Task: estimate the r2SCAN result for Pt$_{2}$Sn$_{3}$ (space group P6$_{3}$/mmc).
Answer: CIELAB lightness L* 81, color coordinate a* -1, color parameter b* -5 and C* (CIELAB color) 5

Task: estimate the r2SCAN result for Y$_{4}$AgS$_{2}$ (space group Cmcm).
Answer: CIELAB lightness L* 68, color coordinate a* -1, color parameter b* 5 and C* (CIELAB color) 5

Task: estimate the r2SCAN result for Pt$_{2}$RhGe (space group Fmmm).
Answer: CIELAB lightness L* 81, color coordinate a* 0.00, color parameter b* 0.00 and C* (CIELAB color) 0.00

Q: What does r2SCAN give for CaPt$_{6}$Ga$_{4}$ (space group P$\bar{6}$m2)?
A: The CIELAB lightness L* is 78, the color coordinate a* is 2, the color parameter b* is 0.00 and the C* (CIELAB color) is 2.